{"formula": "TiCuSi", "sg": "P-62m, No. 189", "xc": "r2SCAN", "nearest-neighbour bond length d(Cu–Si) [angstrom]": 2.37, "nearest-neighbour bond length d(Ti–Si) [angstrom]": 2.61}
{"formula": "Rb3Pu2O7", "sg": "I4/mmm, No. 139", "xc": "r2SCAN", "nearest-neighbour bond length d(Pu–O) [angstrom]": 1.93, "nearest-neighbour bond length d(Rb–O) [angstrom]": 2.92}
{"formula": "Tb3Cu4Si4", "sg": "Immm, No. 71", "xc": "r2SCAN", "nearest-neighbour Si–Si distance [angstrom]": 2.40, "nearest-neighbour bond length d(Cu–Si) [angstrom]": 2.45, "nearest-neighbour bond length d(Tb–Si) [angstrom]": 2.92, "nearest-neighbour bond length d(Tb–Cu) [angstrom]": 2.94}
{"formula": "LiTlPuSe3", "sg": "Cmcm, No. 63", "xc": "r2SCAN+rVV10", "nearest-neighbour bond length d(Li–Se) [angstrom]": 2.51, "nearest-neighbour bond length d(Pu–Se) [angstrom]": 2.82, "nearest-neighbour bond length d(Tl–Se) [angstrom]": 3.24}
{"formula": "NiPtCuAl", "sg": "F-43m, No. 216", "xc": "r2SCAN", "nearest-neighbour bond length d(Ni–Al) [angstrom]": 2.54, "nearest-neighbour bond length d(Ni–Cu) [angstrom]": 2.54, "nearest-neighbour bond length d(Pt–Cu) [angstrom]": 2.54}
{"formula": "AgBi2VO6", "sg": "R3, No. 146", "xc": "r2SCAN", "nearest-neighbour bond length d(V–O) [angstrom]": 1.74, "nearest-neighbour bond length d(Bi–O) [angstrom]": 2.18, "nearest-neighbour bond length d(Ag–O) [angstrom]": 2.26}
{"formula": "CsRb3Np2Te6", "sg": "C2/m, No. 12", "xc": "r2SCAN+rVV10", "nearest-neighbour bond length d(Np–Te) [angstrom]": 2.94, "nearest-neighbour bond length d(Rb–Te) [angstrom]": 3.45, "nearest-neighbour bond length d(Cs–Te) [angstrom]": 3.63}
{"formula": "Sr4AuBi2", "sg": "R-3m, No. 166", "xc": "r2SCAN+rVV10", "nearest-neighbour bond length d(Sr–Au) [angstrom]": 3.34, "nearest-neighbour bond length d(Sr–Bi) [angstrom]": 3.36}
{"formula": "Ta2PdSe4S2", "sg": "C2/m, No. 12", "xc": "r2SCAN+rVV10", "nearest-neighbour bond length d(Pd–Se) [angstrom]": 2.45, "nearest-neighbour bond length d(Ta–S) [angstrom]": 2.49}
{"formula": "Ti2F13", "sg": "P-1, No. 2", "xc": "r2SCAN+rVV10", "nearest-neighbour F–F distance [angstrom]": 1.38, "nearest-neighbour bond length d(Ti–F) [angstrom]": 1.75}
{"formula": "Na2TlHoI6", "sg": "R3, No. 146", "xc": "r2SCAN+rVV10", "nearest-neighbour bond length d(Ho–I) [angstrom]": 3.01, "nearest-neighbour bond length d(Na–I) [angstrom]": 3.13, "nearest-neighbour bond length d(Tl–I) [angstrom]": 3.36}
{"formula": "Cu2ZrGe", "sg": "Cmcm, No. 63", "xc": "r2SCAN", "nearest-neighbour Cu–Cu distance [angstrom]": 2.45, "nearest-neighbour bond length d(Cu–Ge) [angstrom]": 2.48, "nearest-neighbour bond length d(Zr–Ge) [angstrom]": 2.77}
{"formula": "Sr2FeTaO6", "sg": "Fm-3m, No. 225", "xc": "r2SCAN+U", "nearest-neighbour bond length d(Ta–O) [angstrom]": 1.97, "nearest-neighbour bond length d(Fe–O) [angstrom]": 2.01, "nearest-neighbour bond length d(Sr–O) [angstrom]": 2.81}
{"formula": "YAu2Bi", "sg": "Fm-3m", "xc": "r2SCAN", "nearest-neighbour bond length d(Au–Bi) [angstrom]": 3.10, "nearest-neighbour bond length d(Y–Au) [angstrom]": 3.10}
{"formula": "Sc2Pt2Au", "sg": "P4/mbm, No. 127", "xc": "r2SCAN", "nearest-neighbour bond length d(Sc–Pt) [angstrom]": 2.68, "nearest-neighbour bond length d(Pt–Au) [angstrom]": 2.89}
{"formula": "CeIrAl4Si2", "sg": "P4/mmm, No. 123", "xc": "r2SCAN", "nearest-neighbour Si–Si distance [angstrom]": 2.29, "nearest-neighbour bond length d(Ir–Al) [angstrom]": 2.51, "nearest-neighbour bond length d(Ce–Si) [angstrom]": 3.21}
{"formula": "NaCu3F7", "sg": "C2/c", "xc": "r2SCAN+U", "nearest-neighbour bond length d(Cu–F) [angstrom]": 1.86, "nearest-neighbour bond length d(Na–F) [angstrom]": 2.35}
{"formula": "CaTcO4", "sg": "I41/a, No. 88", "xc": "r2SCAN", "nearest-neighbour bond length d(Tc–O) [angstrom]": 1.77, "nearest-neighbour bond length d(Ca–O) [angstrom]": 2.41}
{"formula": "C14H10N4S2", "sg": "P21/c", "xc": "r2SCAN+rVV10", "nearest-neighbour bond length d(C–H) [angstrom]": 1.08, "nearest-neighbour bond length d(C–N) [angstrom]": 1.31, "nearest-neighbour C–C distance [angstrom]": 1.37, "nearest-neighbour bond length d(C–S) [angstrom]": 1.73}
{"formula": "LiBeInBr4", "sg": "P21/m, No. 11", "xc": "r2SCAN+rVV10", "nearest-neighbour bond length d(Be–Br) [angstrom]": 2.17, "nearest-neighbour bond length d(Li–Br) [angstrom]": 2.54, "nearest-neighbour bond length d(In–Br) [angstrom]": 3.27}
{"formula": "La4CoSn2", "sg": "P21/m", "xc": "r2SCAN", "nearest-neighbour bond length d(La–Co) [angstrom]": 2.46, "nearest-neighbour bond length d(Co–Sn) [angstrom]": 2.56, "nearest-neighbour bond length d(La–Sn) [angstrom]": 3.38}
{"formula": "Cs2Ca2US6", "sg": "C2/m", "xc": "r2SCAN+rVV10", "nearest-neighbour bond length d(U–S) [angstrom]": 2.56, "nearest-neighbour bond length d(Ca–S) [angstrom]": 2.82, "nearest-neighbour bond length d(Cs–S) [angstrom]": 3.45}
{"formula": "CaNi5Zn7", "sg": "Imm2, No. 44", "xc": "r2SCAN", "nearest-neighbour bond length d(Ni–Zn) [angstrom]": 2.43, "nearest-neighbour Ni–Ni distance [angstrom]": 2.46, "nearest-neighbour bond length d(Ca–Zn) [angstrom]": 2.80}
{"formula": "LiCu2BP2O8(OH)2", "sg": "C2/c", "xc": "r2SCAN+U", "nearest-neighbour bond length d(H–O) [angstrom]": 0.97, "nearest-neighbour bond length d(B–O) [angstrom]": 1.47, "nearest-neighbour bond length d(P–O) [angstrom]": 1.52, "nearest-neighbour bond length d(Cu–O) [angstrom]": 1.94, "nearest-neighbour bond length d(Li–O) [angstrom]": 2.06}
{"formula": "LiNdGe", "sg": "P-62m, No. 189", "xc": "r2SCAN", "nearest-neighbour bond length d(Li–Ge) [angstrom]": 2.76, "nearest-neighbour bond length d(Nd–Ge) [angstrom]": 3.06}
{"formula": "Pd5AuBi", "sg": "P4/mmm, No. 123", "xc": "r2SCAN", "nearest-neighbour bond length d(Pd–Bi) [angstrom]": 2.75, "nearest-neighbour bond length d(Pd–Au) [angstrom]": 2.81}
{"formula": "LaCo2Cu", "sg": "Pmmn, No. 59", "xc": "r2SCAN", "nearest-neighbour Co–Co distance [angstrom]": 2.37, "nearest-neighbour bond length d(Co–Cu) [angstrom]": 2.42, "nearest-neighbour bond length d(La–Co) [angstrom]": 2.76}
{"formula": "Mg", "sg": "Im-3m", "xc": "r2SCAN", "nearest-neighbour Mg–Mg distance [angstrom]": 3.08}
{"formula": "MnCuAuGa", "sg": "F-43m, No. 216", "xc": "r2SCAN", "nearest-neighbour bond length d(Cu–Ga) [angstrom]": 2.68, "nearest-neighbour bond length d(Mn–Au) [angstrom]": 2.68, "nearest-neighbour bond length d(Mn–Cu) [angstrom]": 2.68}
{"formula": "Ba2Se", "sg": "P-3m1, No. 164", "xc": "r2SCAN+rVV10", "nearest-neighbour bond length d(Ba–Se) [angstrom]": 3.29}
{"formula": "La2Zn5Pb", "sg": "Cmcm, No. 63", "xc": "r2SCAN", "nearest-neighbour Zn–Zn distance [angstrom]": 2.55, "nearest-neighbour bond length d(Zn–Pb) [angstrom]": 2.74, "nearest-neighbour bond length d(La–Zn) [angstrom]": 3.15}
{"formula": "Fe2TiO4", "sg": "C2/c, No. 15", "xc": "r2SCAN+U", "nearest-neighbour bond length d(Ti–O) [angstrom]": 1.95, "nearest-neighbour bond length d(Fe–O) [angstrom]": 2.00}